Calculated properties

Po3 Se1 (Im3̄m) | DFT-PBEsol | D(E) averaged from about 0.4 eV below to about 0.4 eV above E_F: 0.624 states/eV per atom | highest Gamma-point phonon wavenumber of the calculated cell: 116.7 cm⁻¹
ordered LaPtSb₀.₅P₀.₅ (P3m1), neutral P antisite on the Pt site (PPt) (next to 3 Sb), 24-atom supercell | HISS | D(E) averaged from about 0.4 eV below to about 0.4 eV above E_F: 0.357 states/eV per atom
Nb3 S4 (P6₃/m), Nb-site Ni (NiNb), on 1 of 12 sublattice sites | DFT (r2SCAN) | D(E) averaged from about 0.4 eV below to about 0.4 eV above E_F: 0.401 states/eV per atom
Pd7InBi2Te2 (I4/mmm), neutral Pd vacancy (10-fold site), 24-atom cell | hybrid DFT (HSE06) | D(E) averaged from about 0.4 eV below to about 0.4 eV above E_F: 0.340 states/eV per atom
Co1 Ga6 Ni2 (P3̄m1) | hybrid DFT (HSE06) | D(E) averaged from about 0.4 eV below to about 0.4 eV above E_F: 0.370 states/eV per atom
C1 Hf1 W1 (P31m) | DFT (LDA) | D(E) averaged from about 0.4 eV below to about 0.4 eV above E_F: 0.490 states/eV per atom
La3Zn2CdGa9 (F222) | BEEF-vdW | D(E) averaged from about 0.4 eV below to about 0.4 eV above E_F: 0.379 states/eV per atom | mixing energy relative to LaZnGa₃ and LaCdGa₃ in the I4̄m2 structure: 0.810 meV atom⁻¹
BiSbAs2 (R3m), Ge substituting for Sb, 1 in 7 | DFT (LDA) | D(E) averaged from about 0.4 eV below to about 0.4 eV above E_F: 0.198 states/eV per atom
AgIn4SbSe8 (R3m), neutral Se vacancy (next to 3 In and 1 Sb), 28-atom cell | hybrid DFT (HSE06) | D(E) averaged from about 0.4 eV below to about 0.4 eV above E_F: 0.017 states/eV per atom
keithconnite (Pd₂₀Te₇), Te-site Br (BrTe) (12-fold site), on 1 of 14 sublattice sites | vdW-DF2 | D(E) averaged from about 0.4 eV below to about 0.4 eV above E_F: 0.458 states/eV per atom
Ca1 Ir1 Pt1 Si2 (P4/nmm) | r2SCAN+D3(BJ)+SOC | D(E) averaged from about 0.4 eV below to about 0.4 eV above E_F: 0.348 states/eV per atom
Au1 In3 Ti4 (P4/mmm), In-site Zn (ZnIn) (site 2 of 2), on 1 of 12 sublattice sites | DFT (r2SCAN) | D(E) averaged from about 0.4 eV below to about 0.4 eV above E_F: 0.879 states/eV per atom